{"compound": "an N vacancy with added F near the interface of SiO2 on the polar faces of GaN", "system": "5.9 Å into the GaN from interface 2, the N face, (000-1), of GaN against SiO2", "method": "HISS", "remark": "one site in one model; shallow levels aren't counted", "q(E_F = E_VBM), GaN [e]": 2, "stable charge state at the CBM of GaN [e]": 0.00}
{"compound": "wurtzite GaN", "system": "Mn dopant on a Ga site complexed with an Al dopant on a Ga site (Mn_Ga–Al_Ga), charge 0, spin 2, about Cs symmetry, nucleus: Mn with 4 N at 1.95 to 2.02 Å, part of the defect and with the most spin", "method": "PBEsol on HSE06 geometries", "remark": "not checked against measurements", "⁵⁵Mn quadrupole coupling constant C_Q [MHz]": -36.7}
{"compound": "bare GaAs(110)", "system": "C atom (bonded to 3 F and C; C-F 1.33 to 1.36 Å, C-C 1.53 Å) of intact adsorbed hexafluoroacetylacetone (enol), coverage 0.74 per nm²", "method": "PBEsol ΔSCF on r2SCAN+rVV10 geometries", "remark": "not checked against measurements; less sure, as electrons probably drifted into a level that the hole pulls down", "C 1s core-level shift (CLS) referenced to C in gas-phase hfacH bound to 3 F and C with bond lengths to heavy atoms of 1.34, 1.34, 1.34 and 1.52 Å [eV]": -2.37}
{"compound": "monoclinic HfO2", "space_group": "P21/c", "system": "C on O's site next to Sc on Hf's site, charge 0, spin 1/2, on the O site with 3 Hf at a mean 2.08 Å, about C1 symmetry, nucleus: Sc with 6 O at 2.11 to 2.22 Å and 1 C at 2.29 Å, part of the defect, 2.29 Å from the atom with the most spin", "method": "HSE06", "remark": "transition-metal guests' couplings missed their lab check", "⁴⁵Sc principal hyperfine coupling constant (smallest in magnitude) [MHz]": 5.06, "intermediate-magnitude principal value of the ⁴⁵Sc hyperfine tensor [MHz]": 6.64, "largest-magnitude principal value of the ⁴⁵Sc hyperfine tensor [MHz]": 15.1, "core contribution to the ⁴⁵Sc Fermi contact term [MHz]": -0.79}
{"compound": "reaction Ru(CH3)Cp(CO)2* → Ru(cyclo[CCHCHCHCH])(CH3)(CO)2* + H* on Ru(0001) precovered with 6.3 CH3 per nm²", "system": "1.59 nm² of surface per periodic cell", "method": "harmonic transition-state theory on rev-vdW-DF2", "remark": "this method missed its lab check on clean surfaces' barriers; the layer rearranges into a higher form than its reference, and a lower one may exist; the search may have missed a lower arrangement of the layer; any barrier to entering the layer is left out; may be too fast, as any rise to the separated fragments isn't counted", "log₁₀ of the reaction probability per gas-surface collision at 300 °C, without blocking by the layer": -0.2}
{"compound": "bare Co(0001)", "system": "reaction CCTBA → CO* + C11H10Co2O5* (dissociative adsorption), 0.84 nm² cell", "method": "transition-state theory on r2SCAN+rVV10", "remark": "this method missed its lab check on barriers; crowded by its periodic images", "log10 k (s⁻¹) for barrier crossing from the adsorbed state, 100 °C": 7.0, "log10 k (s⁻¹) for barrier crossing from the adsorbed state, 200 °C": 8.3, "log10 k (s⁻¹) for barrier crossing from the adsorbed state, 300 °C": 9.1, "log10 k (s⁻¹) for barrier crossing from the adsorbed state, 400 °C": 9.7}
{"compound": "Nb", "space_group": "Im-3m, no. 229", "system": "F interstitial defect (F_i), ground-state configuration, F adjacent to 6 Nb", "method": "r2SCAN", "Bader charge on F [e]": -0.87, "volume of the F atom's Bader basin [Å3]": 8.4}
{"compound": "amorphous indium gallium zinc oxide with an atomic ratio of In:Ga:Zn = 3:1:1", "system": "Zn atom (bonded to 3 O; to 4 O without the defect; 2.48 Å from the defect) at an O vacancy holding two H (charge +2; as one H on metal and a hydroxyl; the missing O was bonded to 3 In and 1 Zn; nearest metals In at 2.1 Å, In at 2.2 Å, Zn at 2.7 Å, In at 2.7 Å and Zn at 2.9 Å)", "method": "LAK on r2SCAN geometries", "remark": "such values missed their lab check; a learned potential made the glass", "⁶⁷Zn NMR quadrupolar coupling parameter C_Q [MHz]": 46.9}